Calculated properties

r2SCAN meta-GGA gives MgCN₂ (R3̄m, No. 166) (-1.2% biaxial strain parallel to (0001)) a direction-averaged hole mass mh (harmonic mean) of 1.147 m0, a strain energy of 2.195 meV per atom and a mean in-plane stress σ∥ (positive = tensile) of -2.371 GPa. GGA-PBEsol gives NaCl-type CaTe (at a pressure of 1 GPa) a direction-averaged hole mass mh (harmonic mean) of 0.297 m0, a G_VRH of 26.95 GPa, a VRH-averaged elastic modulus E of 67.34 GPa, a stiffness matrix element C11 of 105.0 GPa and a stiffness matrix element C12 of 14.60 GPa. GGA-PBEsol predicts that cubic Li₃Sb (-1.6% uniaxial deformation along [110]) has a direction-averaged hole mass mh (harmonic mean) of 0.279 m0, a G_VRH of 28.58 GPa, a VRH-averaged elastic modulus E of 67.40 GPa, a strain energy of 0.930 meV per atom and a tension-positive uniaxial stress of -1.058 GPa. PBE+D3 gives zincblende CdTe (F4̄3m, No. 216) (at a pressure of 1 GPa) a direction-averaged hole mass mh (harmonic mean) of 0.161 m0. As measured, CdTe (F-43m) at ambient pressure has a hole mass of 0.63 m_e.